{"formula": "WTi₃GeSi₇", "sg": "P2", "case": "neutral vacancy on the Si sublattice (V_Si) (site 6 of 7), 36-atom supercell, referenced to the pure elements", "xc": "hybrid DFT (HSE06)", "remark": "doubtful: it includes the strain energy of another functional's geometry", "defect formation enthalpy ΔHf [eV]": 2.38}
{"formula": "scandium indium nitride ScInN₂", "sg": "P4mm", "case": "neutral vacancy on the In sublattice (V_In) (site 2 of 3), 48-atom supercell, referenced to the pure elements", "xc": "r²SCAN+rVV10", "remark": "doubtful: it includes the strain energy of another functional's geometry", "defect formation enthalpy ΔHf [eV]": 5.16}
{"formula": "IrIn5", "sg": "I4/mcm", "case": "neutral In vacancy (9-fold site), 24-atom cell, Ir-rich", "xc": "TM", "remark": "doubtful: it includes the strain energy of another functional's geometry", "defect formation enthalpy ΔHf [eV]": 0.67}
{"formula": "strontium iridium indium antimonide Sr₂Ir₄InSb₃", "sg": "P4̄m2", "case": "neutral vacancy on the Ir sublattice (V_Ir) (site 3 of 3), 40-atom supercell, referenced to the pure elements", "xc": "DFT (r2SCAN)", "defect formation enthalpy ΔHf [eV]": 0.43}
{"formula": "Rh₂SrSiAs", "sg": "I4mm", "case": "neutral H interstitial (Hᵢ), 25-atom supercell, referenced to the pure elements", "xc": "hybrid DFT (HSE06)", "remark": "doubtful: it includes the strain energy of another functional's geometry", "defect formation enthalpy ΔHf [eV]": 0.50}
{"formula": "calcium lead telluride CaPb₂Te₃", "sg": "P3̄m1", "case": "neutral vacancy on the Ca sublattice (V_Ca), 24-atom supercell, referenced to the pure elements", "xc": "DFT (PBEsol)", "defect formation enthalpy ΔHf [eV]": 4.62}
{"formula": "strontium calcium lead selenide Sr₂CaPbSe₄", "sg": "P2/m", "case": "neutral Pb-on-Ca antisite (Pb_Ca), 32-atom supercell, referenced to the pure elements", "xc": "r²SCAN+SOC", "defect formation enthalpy ΔHf [eV]": 3.54}
{"formula": "SnSiGe2", "sg": "Pmc21", "case": "neutral Ge vacancy (site 4 of 4), 32-atom cell, from the pure elements", "xc": "DFT (PBEsol)", "remark": "doubtful", "defect formation enthalpy ΔHf [eV]": 1.35}
{"formula": "tantalum tungsten selenide TaW₃Se₈", "sg": "Pmm2", "case": "neutral Ta-on-W antisite (Ta_W) (site 3 of 3), 24-atom supercell, referenced to the pure elements", "xc": "PET-OMAD-S (machine-learned potential)", "remark": "doubtful: it includes the strain energy of another functional's geometry", "defect formation enthalpy ΔHf [eV]": -0.95}
{"formula": "CaC6", "sg": "P63/mmc", "case": "neutral Ca interstitial, 42-atom cell, Ca-rich", "xc": "SCAN+rVV10", "remark": "doubtful: it includes the strain energy of another functional's geometry", "defect formation enthalpy ΔHf [eV]": 0.53}
{"formula": "Hf₄FeIr₃ intermetallic", "sg": "I4/mmm", "case": "neutral Fe-on-Hf antisite (Fe_Hf), 32-atom supercell, referenced to the pure elements", "xc": "DFT (r2SCAN)", "defect formation enthalpy ΔHf [eV]": 1.65}
{"formula": "Sr₃AuSn₃ intermetallic", "sg": "P1̄", "case": "neutral vacancy on the Sn sublattice (V_Sn) (next to 1 Au and 1 Sn), 28-atom supercell, referenced to the pure elements", "xc": "DFT (r2SCAN)", "defect formation enthalpy ΔHf [eV]": 1.99}
{"formula": "Ga₂RaSiSe₆", "sg": "P1", "case": "neutral interstitial Se (Seᵢ), 30-atom supercell, referenced to the pure elements", "xc": "DFT (PBEsol)", "defect formation enthalpy ΔHf [eV]": 1.62}
{"formula": "In2Se", "sg": "P63/mmc", "case": "neutral Se vacancy, 24-atom cell, In-rich", "xc": "DFT (PBEsol)", "defect formation enthalpy ΔHf [eV]": 0.95}
{"formula": "Ba₂Ag₃Al₄Sn intermetallic", "sg": "P4̄m2", "case": "neutral vacancy on the Al sublattice (V_Al) (site 1 of 3), 30-atom supercell, referenced to the pure elements", "xc": "r²SCAN+SOC", "remark": "doubtful: it includes the strain energy of another functional's geometry", "defect formation enthalpy ΔHf [eV]": 0.88}
{"formula": "K7TaAs4", "sg": "Pmn21", "case": "neutral As vacancy (8-fold site), 24-atom cell, from the pure elements", "xc": "DFT (LDA)", "remark": "doubtful: it includes the strain energy of another functional's geometry", "defect formation enthalpy ΔHf [eV]": 3.56}